zinc-blende GaAs (F-43m), interstitial Rh, net spin 1 μB at charge 0 and 0 μB at charge -1
functional: r²SCAN
configuration-coordinate difference ΔQ between the q = 0 and q = -1 equilibrium geometries: 7.58 amu^½ Å
largest single-atom relaxation between charge states 0 and -1: 0.66 angstrom

pristine (110) facet of Nb, ordered monolayer of the carboxylic acid C11H5F17O2 (R-COOH → RCOO* + ½ H2, R = 1H,1H,2H,2H-perfluorodecyl), 3.26 molecules per nm², 1 per cell
functional: rev-vdW-DF2
remark: not checked against measurements; a carboxylate has bent over, and binds through its carbon too
energy of reaction per attached molecule starting from the unfunctionalised substrate and the gas (negative if downhill): -3.98 eV
SAM formation energy per area vs the unfunctionalized surface and gas-phase precursor (favorable when negative): -13.0 eV/nm²

the reaction SiCl2N(CH3)2* → N(CH3)2* + SiCl2* on Ni/Si-terminated NiSi(010) (axes b < a < c)
functional: harmonic transition-state theory on optB88-vdW//rev-vdW-DF2
remark: the same calculation in rev-vdW-DF2 missed its lab check on barriers
log10(kf/s⁻¹) at 200 °C: 7.4
log10(kf/s⁻¹) at 300 °C: 8.3
log10(kf/s⁻¹) at 400 °C: 9.0
log10 of the backward rate constant in site⁻¹ s⁻¹ at 300 °C and unit coverages: 5.3

gaseous CoCl2(NMe3), name: dichloro(trimethylamine)cobalt
functional: G0W0@ωB97X-D3(BJ)//ωB97X-D3(BJ)
remark: not checked against measurements
EB of occupied level 7 (numbered from the HOMO, degenerate levels grouped): 11.0 eV
EB of occupied level 8 (numbered from the HOMO, degenerate levels grouped): 11.3 eV
EB of occupied level 9 (numbered from the HOMO, degenerate levels grouped): 11.4 eV
EB of occupied level 10 (numbered from the HOMO, degenerate levels grouped): 11.6 eV
EB of occupied level 11 (numbered from the HOMO, degenerate levels grouped): 11.7 eV
EB of occupied level 12 (numbered from the HOMO, degenerate levels grouped): 12.0 eV

hafnon (HfSiO₄), aluminum dopant on a silicon site complexed with hydrogen at an interstitial site, in its lowest form at each charge
functional: HSE
remark: not checked against measurements
relaxation volume ΔV_rel of the 0 charge state: 5.6 Å³
biaxial strain coefficient of the formation energy, (001) plane, tensile strain positive, charge state q = 0: -63 meV/%
minimum ∂E_form/∂ε over orientations, uniaxial tension along [100] with lateral relaxation, charge state 0: -61 meV/%
rate of change of the formation energy with uniaxial-stress tensile strain along [100], q = 0, highest value over orientations: 1 meV/%

ZrHfO₄ (Pc), carbon dopant on an oxygen site, on the O site with 2 Hf + 2 Zr neighbours at a mean 2.19 Å, net spin 0 μB at charge +2 and 1 μB at charge +1, in a metastable form at charge +2
functional: HSE
remark: one charge is never the lowest (negative U)
(2+/+) charge transition level above the VBM: 2.75 eV
(2+/+) charge transition level below the CBM: 2.87 eV

polar Pca2₁ phase of ZrO₂ with 6.25 cat.% Mg and 6.25 cat.% W, stress-free, one quasi-random Zr28Mg2W2O64 cell, uniform polarization reversal with oxygen crossing the cation planes, through Pbcm
functional: r2SCAN+rVV10
remark: this method missed its lab check; real films switch at far lower fields
intrinsic coercive field from the maximum slope of the switching path, forward: 13.6 MV/cm
intrinsic coercive field from max. dE/dP along the path, backward switching: 12.9 MV/cm

zinc-blende GaP (F-43m), niobium dopant on a gallium site, net spin 2 μB at charge 0 and 1 μB at charge -1
functional: HISS
remark: the spin is unsure; such values missed their lab check
relaxation energy in charge state 0, from the equilibrium geometry of charge state -1: 0.09 eV
SHR in charge state 0, from the geometry of charge state -1: 3.1
1D effective phonon energy ħΩ, charge 0, 0/-1 CCD: 24 meV
relaxation energy in charge state -1, from the equilibrium geometry of charge state 0: 0.08 eV
SHR in charge state -1, from the geometry of charge state 0: 3.0
1D effective phonon energy ħΩ, charge -1, 0/-1 CCD: 24 meV

(110)-oriented germanium in which every top surface atom carries one H atom, etch step (*Ge)(*GeH)2Ge(OH) + H2O(g) + H2O(g) → (*Ge)(*GeH)Ge(OH)2 + *GeH2 + H2O(g) (H2O breaking the Ge-Ge chain bond, with a second H2O as the proton's relay), 1.36 nm² cell
functional: r2SCAN+rVV10
remark: this method missed its lab check on barriers; a lower path may exist
activation energy Ea with respect to the adsorbed reactant state: 2.33 eV
TS energy relative to isolated reactants: 1.44 eV
ΔE‡_rev (adsorbed products → TS): 0.90 eV

initial complex formed between PtCl₂(CO)₂ and H₂O₂ in the gas phase before protolytic cleavage to Pt(OOH)Cl(CO)₂ and HCl, singlet
functional: ωB97M-V//ωB97X-D3(BJ)
remark: not checked against measurements
enthalpy at 298 K with respect to the infinitely separated reactants: -29.0 kJ/mol

CH₃CC(a) → CH₂CC(a) + H(a) on the Al-terminated (100) face of NiAl
functional: r2SCAN+rVV10//rev-vdW-DF2
remark: the same calculation in rev-vdW-DF2 missed its lab check
activation barrier relative to the adsorbed reactant: 1.18 eV

wurtzite AlN with As on 4.17% of the anion sites, stress-free, Al48N46As2 cell, uniform polarization reversal through the layered hexagonal structure
functional: LDA
remark: the same calculation in r2SCAN+rVV10 missed its lab check; real films switch at far lower fields
intrinsic coercive field from the maximum slope of the switching path, forward: 40.2 MV/cm
intrinsic coercive field from max. dE/dP along the path, backward switching: 40.2 MV/cm